First-principles data

SOGGA run on monoclinic LuZnF5 (C2/c) (remark: doubtful: it includes the strain energy of another functional's geometry) finished: formation energy = -3.21 eV atom⁻¹
LDA run on rhombohedral Pb2CdSnTe4 (R3m) (remark: doubtful: it includes the strain energy of another functional's geometry) finished: formation energy = -0.30 eV atom⁻¹
PBEsol run on LiScPdGe (P-43m) finished: formation energy = -0.55 eV atom⁻¹
PBEsol run on triclinic Cu2Ga2Se2TeS (P1) finished: formation energy = -0.42 eV atom⁻¹
MS-PBEl run on BiIrF6 (R-3) (remark: doubtful: it includes the strain energy of another functional's geometry) finished: formation energy = -1.61 eV atom⁻¹
PBEsol run on rhombohedral Ni3N2 (R-3c) finished: formation energy = 0.38 eV atom⁻¹
PET-OMAD-S (machine-learned potential) run on rhombohedral Zr4VC3N2 (R-3m) finished: formation energy = -1.28 eV atom⁻¹
PET-OMat-S (machine-learned potential) run on triclinic BeAg2SiTe3S (P1) finished: formation energy = -0.24 eV atom⁻¹
HSE06 run on hexagonal Ca3As2 (P63/mmc) finished: formation energy = -1.18 eV atom⁻¹
GAM run on cubic RhNi7 (Fm-3m) finished: formation energy = 0.01 eV atom⁻¹
r2SCAN+rVV10 run on tetragonal BaCaO2 (P4/mmm) finished: formation energy = -2.85 eV atom⁻¹
PBEsol run on CdSiO3 (Pnma) finished: formation energy = -2.00 eV atom⁻¹ [expt.: CdSiO3 (phase not stated): formation enthalpy -1189 kJ/mol (298 K)]
SOGGA11 run on orthorhombic InAl3NSb3 (Pmm2) finished: formation energy = -0.02 eV atom⁻¹
PBEsol run on cubic Pb3ZnS4 (P-43m) finished: formation energy = -0.37 eV atom⁻¹
BEEF-vdW run on tetragonal NiAu7 (I4/mmm) (remark: doubtful: it includes the strain energy of another functional's geometry) finished: formation energy = 0.12 eV atom⁻¹
LDA run on tetragonal Pb4CaO5 (I4/m) (remark: doubtful: it includes the strain energy of another functional's geometry) finished: formation energy = -1.62 eV atom⁻¹
SevenNet-0 (machine-learned potential) run on tarbuttite (HZn2PO5) finished: formation energy = -1.78 eV atom⁻¹
MACE-MPA-0 (machine-learned potential) run on rhombohedral Sn3TeSe5 (R3) (remark: doubtful: it includes the strain energy of another functional's geometry) finished: formation energy = -0.31 eV atom⁻¹
rMS-RPBEl run on triclinic Cd2SnPbP3Sb (P1) (remark: doubtful: it includes the strain energy of another functional's geometry) finished: formation energy = 0.05 eV atom⁻¹
WC run on monoclinic BaTeF6 (C2) finished: formation energy = -2.91 eV atom⁻¹
r2SCAN+D3(BJ) run on tetragonal Si3CGe2 (P-4m2) (remark: doubtful: it includes the strain energy of another functional's geometry) finished: formation energy = 0.28 eV atom⁻¹
PET-OMat-S (machine-learned potential) run on orthorhombic Co3Si (Cmcm) finished: formation energy = -0.33 eV atom⁻¹
HSE06 run on trigonal PbBiPO6 (P312) finished: formation energy = -1.32 eV atom⁻¹
vdW-DF3-opt2 run on triclinic C6Al2Cl10N2Te4 (P-1) (remark: doubtful: it includes the strain energy of another functional's geometry) finished: formation energy = -0.51 eV atom⁻¹
PET-MAD-S 1.6 (machine-learned potential) run on trigonal GaAl5N5Sb (P3m1) (remark: doubtful: it includes the strain energy of another functional's geometry) finished: formation energy = -1.24 eV atom⁻¹
MACE-MPA-0 (machine-learned potential) run on rhombohedral Y3Pd2Ga7 (R-3m) finished: formation energy = -0.66 eV atom⁻¹
PET-OMat-S (machine-learned potential) run on Ir2Co5 (R-3m) finished: formation energy = 0.07 eV atom⁻¹
LDA run on Hg2SiTe4 (P1) (remark: doubtful: it includes the strain energy of another functional's geometry) finished: formation energy = -0.04 eV atom⁻¹
HSE06 run on orthorhombic CuPdNi2Al2 (Amm2) (remark: doubtful: it includes the strain energy of another functional's geometry) finished: formation energy = -0.48 eV atom⁻¹
vdW-DF2 run on orthorhombic Hg2Pt2Ga (Immm) (remark: doubtful: it includes the strain energy of another functional's geometry) finished: formation energy = 0.08 eV atom⁻¹
SevenNet-0 (machine-learned potential) run on orthorhombic Hf2RuPt (Pmmm) (remark: doubtful: it relaxed to a cell whose proportions differ from the given one's by over 8%) finished: formation energy = -0.89 eV atom⁻¹
PBEsol run on tetragonal Pb2Cd3SeTe4 (I4mm) finished: formation energy = -0.30 eV atom⁻¹